Simulation summary

Calculations on an inhibitor layer of benzaldehyde (bound by benzaldehyde + H* → C7H7O*) on amorphous Si3N4 surface with 4.3 NH2 nm⁻² and 4.3 NH nm⁻² (1.16 nm² surface unit cell) with rev-vdW-DF2//r2SCAN+rVV10 (remark: r2SCAN+rVV10 missed its lab check on layers' densities and losses; one patch of a glass that a learned potential made; the slab has a lower form; this layer may not form) yield a saturation coverage θ_sat (filled until no sites remain or further molecules gain over 0.5 eV less than the first) of 4.3 molecules per nm².